Calculated properties

Q: What does DFT-r2SCAN give for Nb5Fe (space group P4/mmm) (-0.8% biaxial strain in the (001) plane)?
A: The lowest optical phonon frequency at Γ (imaginary shown as negative) is 70.81 cm^-1.

Task: estimate the DFT (LDA) result for 1T-germanium diiodide (-0.75% biaxial strain in the (0001) plane).
Answer: lowest optical phonon frequency at Γ (imaginary shown as negative) 89.41 cm^-1

Q: What does r²SCAN+rVV10 give for massicot (lead(II) oxide) (-0.5% biaxial strain in the (100) plane)?
A: The lowest optical phonon frequency at Γ (imaginary shown as negative) is 58.82 cm^-1.

Q: What does optPBE-vdW give for Ge1 Hg3 Se4 (space group No. 5) (remark: doubtful: it relaxed to a cell whose proportions differ from the given one's by over 8%)?
A: The lowest optical phonon frequency at Γ (imaginary shown as negative) is 22.90 cm^-1.

Q: What does DFT-HSE06 give for Cl1 F3 H2 Na2 (space group No. 6) (+1.5% biaxial strain in the (001) plane)?
A: The lowest optical phonon frequency at Γ (imaginary shown as negative) is 59.88 cm^-1.

Task: estimate the r²SCAN+rVV10 result for Hf2S3Te (space group P3m1).
Answer: lowest optical phonon frequency at Γ (imaginary shown as negative) 17.33 cm^-1

Task: estimate the r²SCAN+D3(BJ) result for C2H6Zn (space group No. 14).
Answer: lowest optical phonon frequency at Γ (imaginary shown as negative) 49.96 cm^-1

Q: What does DFT-PBEsol give for C3 Lu2 N6 (space group No. 167)?
A: The lowest optical phonon frequency at Γ (imaginary shown as negative) is 53.10 cm^-1.

Q: What does DFT-HSE06 give for Cd1 Pb4 S1 Te4 (space group No. 160) (+3.6% shear strain between [11-20] and [1-100])?
A: The lowest optical phonon frequency at Γ (imaginary shown as negative) is 21.48 cm^-1.

Q: What does DFT-PBEsol give for Al1 Ga2 Mo3 Sb3 (space group No. 42) (-2.4% biaxial strain in the (100) plane, other dimensions held)?
A: The lowest optical phonon frequency at Γ (imaginary shown as negative) is 107.7 cm^-1.

Task: estimate the BEEF-vdW result for Pd3 V2 (space group No. 139).
Answer: lowest optical phonon frequency at Γ (imaginary shown as negative) 88.32 cm^-1

Q: What does PET-MAD-S 1.6 (machine-learned potential) give for Mg3 Zr2 (space group No. 166) (+2% biaxial strain in the (0001) plane)?
A: The lowest optical phonon frequency at Γ (imaginary shown as negative) is 58.66 cm^-1.

Q: What does DFT-r2SCAN give for ordered Cs2Te0.5Se0.5 (space group No. 123)?
A: The lowest optical phonon frequency at Γ (imaginary shown as negative) is 36.86 cm^-1.

Task: estimate the optB88-vdW result for fluorite-type AuIn2 (+1.5% uniaxial strain along [110]).
Answer: lowest optical phonon frequency at Γ (imaginary shown as negative) 105.1 cm^-1

Task: estimate the PET-MAD-S 1.6+D3(BJ) (machine-learned potential) result for At2 H1 Sc1 (space group No. 194) (on the lattice of YHAt2).
Answer: lowest optical phonon frequency at Γ (imaginary shown as negative) 10.82 cm^-1

Task: estimate the SevenNet-l3i5 (machine-learned potential) result for L12 Fe3Ge (+1.6% biaxial strain in the (001) plane).
Answer: lowest optical phonon frequency at Γ (imaginary shown as negative) 111.4 cm^-1